First-principles data

| formula | space group | case | observed | theory | workfunction [eV] |
|---|---|---|---|---|---|
| NiSbS(210) surface | #198 | spin polarisation off | - | r2SCAN+rVV10 | 4.73 |
| NiAs-type ScTe | P63/mmc | (20-21) surface | - | r2SCAN+rVV10 | 3.20 |
| LaNiGe(101) surface | #62 | spin polarisation off | - | r2SCAN meta-GGA | 2.31 |
| Co2S(111) surface | #225 | spin polarisation off | - | DFT (PBE) | 4.16 |
| ThNi2(10-11) surface | #191 | spin polarisation off | - | DFT (PBE) | 3.41 |
| AcPt2Si2(101) surface | #12 | - | - | r2SCAN meta-GGA | 3.86 |
| LaThTc4(0001) surface | #164 | - | - | DFT (PBE) | 2.36 |
| Ba2CaLaSi2(001) surface | #115 | - | - | DFT (PBE) | 1.97 |
| La2SbP | R-3m | (10-14) surface | - | r2SCAN+rVV10 | 3.78 |
| LaThN2(10-17) surface | #166 | - | - | DFT (PBE) | 2.09 |
| Ba2PdAg(211) surface | #225 | - | - | r2SCAN meta-GGA | 2.21 |
| LaNiSi(100) surface | #64 | spin polarisation off | - | r2SCAN+rVV10 | 1.82 |
| LiMgPtIn(110) surface | #216 | - | - | r2SCAN+rVV10 | 4.18 |
| CsCl-type PdBe(110) surface | - | - | - | DFT (PBE) | 5.02 |
| PdS2(101) surface | #58 | - | - | r2SCAN meta-GGA | 5.12 |
| NiAs-type RhBi(10-10) surface | - | - | - | DFT (PBE) | 4.26 |
| CsCu2Se2(001) surface | #139 | - | - | DFT (PBE) | 1.67 |
| BaIr2Si2 | I4/mmm | (001) surface | - | DFT (PBE) | 1.42 |
| U2W3Si4(100) surface | #14 | - | - | r2SCAN meta-GGA | 3.78 |
| L10 NiZn(110) surface | - | spin polarisation off | - | DFT (PBE) | 4.46 |
| DyMgSi | Pnma | (112) surface | - | r2SCAN meta-GGA | 3.64 |
| double hexagonal close-packed La(10-11) surface | - | - | La (P63/mmc): work function = 3.4 eV (polycrystal, preferred literature value) | DFT (PBE) | 3.00 |
| TaW(001) surface | #129 | - | - | DFT (PBE) | 4.06 |
| ReOs(001) surface | #51 | - | - | r2SCAN meta-GGA | 4.92 |